HSE06 with spin-orbit coupling gives PbSnC4N2H16I4Br2 (P1) a CBM spin splitting (HSE06) of 213 meV, a HSE06 linear spin-splitting constant α_CBM of 2.03 eV Å, a Rashba character of the spin texture around the conduction band minimum in HSE06 of 38 %, a single-axis share of the spin texture at the conduction band minimum in HSE06 of 70 %, a HSE06 overall share of conduction-band-edge spins along a single axis of 53 % and a valence-band-edge valley splitting calculated with HSE06 of 0.000 meV. a model fitted to full electron-phonon transport (PBEsol, on bands fitted to HSE06's, with spin-orbit coupling) predicts that GeSiC2 (P3m1) (carriers: holes) has a p-type PF_max (averaged over directions, model fitted to full electron-phonon matrix elements) of 33 μW/(cm K²). r2SCAN gives the (111) surface of LuHO (F-43m) (remark: may be polar) a surface energy of 1.22 J m⁻². r2SCAN predicts that antiperovskite manganese nickel nitride (Pm-3m) has a volumetric mass density of 6.75 g cm⁻³, an E_hull (compound itself excluded from the hull) of 53 meV/atom, a cohesive energy (E_coh) of 4.19 eV/atom and a density of states at the Fermi level of 0.56 per eV per atom. Boltzmann equation in PET-OMat, on a structure that the potential relaxed and DFT didn't predicts that MgNiO2 (P4/mmm) (temperature: 300, grain: 20) has a coherence fraction κC/κL at 300 K (MLIP, BTE) of 1.08 %, a 4-phonon scattering normalised by total scattering for heat-transporting modes at 300 K (phonon Boltzmann equation, MLFF) of 8.6 %, a Λ50 at 300 K (phonon BTE, MLIP) of 190.9 nm, an aa component of the lattice thermal conductivity tensor at 300 K (phonon Boltzmann equation, ML interatomic potential) of 32.72 W/m-K, a lattice thermal conductivity along the b axis at 300 K from the Boltzmann transport equation with a machine-learning potential of 32.72 W/m-K and a lattice contribution to the c-axis thermal conductivity at 300 K from Boltzmann transport theory with a machine learning potential (MLP) of 29.97 W/m-K. r2SCAN+D4 predicts that Ti2CH2 (P-3m1) has a volumetric mass density of 4.43 g cm⁻³, an E_hull (compound itself excluded from the hull) of -105 meV/atom and a density of states at the Fermi level of 0.17 per eV per atom. r2SCAN gives Mn4N3 (I4/mmm) a maximum on-site magnetic moment of 3.33 μ_B, a spontaneous magnetization of 0.13 T, a magnitude of the spin polarisation P at the Fermi energy of 47 % and a FM stabilisation energy against the most favourable competing order of -198 meV per magnetic atom. Boltzmann equation in PET-MAD, on a structure that the potential relaxed and DFT didn't, with Sn's mass set to 178.5 gives HfSnO4 (Cmmm) (temperature: 300, grain: 20, mass of: Sn, mass: 178.5) an average lattice thermal conductivity at 300 K from the Boltzmann transport equation (machine-learned potential, mass of one element changed) of 32.51 W/m-K, a κL along the highest-κL direction with one element's mass modified (BTE, MLIP, 300 K) of 43.72 W/m-K, a phonon thermal conductivity κph in the lowest-κ direction at 300 K, from the Boltzmann equation with an ML potential and a modified mass for one element of 26.67 W/m-K, a κ_lat anisotropy (max/min) at 300 K from the phonon BTE using an ML potential, with mass substitution on one element of 1.64, an isotopically pure κ_lat at 300 K (orientational average, phonon BTE, machine-learned force field, mass substitution on one element) of 33.51 W/m-K and an average phonon linewidth-to-frequency ratio at 300 K from the Boltzmann transport equation using a machine-learned potential with the mass of one element altered of 1.04 %. a learned potential, on a structure that the potential relaxed and DFT didn't predicts that Pt2OsO4 (C2/m) has a volume of the MLFF-optimized structure without DFT optimization of 11.95 Å³ per atom, a formation energy from a machine-learning potential on its own relaxed structure without DFT relaxation of -0.557 eV/atom and a MLIP energy above competing phases (MLIP-relaxed structure, no DFT relaxation) of 120 meV/atom. r2SCAN predicts that NiMn3N4 (Pm-3m) has a shear modulus of elasticity of 135 GPa and a Young's modulus E of 336 GPa. r2SCAN gives MnCu3 (P63/mmc) a maximum on-site magnetic moment of 3.93 μ_B, a spontaneous magnetization of 0.00 T, a magnitude of the spin polarisation P at the Fermi energy of 0.00 % and a FM stabilisation energy against the most favourable competing order of -6 meV per magnetic atom. r2SCAN predicts that NiAs-type magnesium telluride has a B0 of 50 GPa.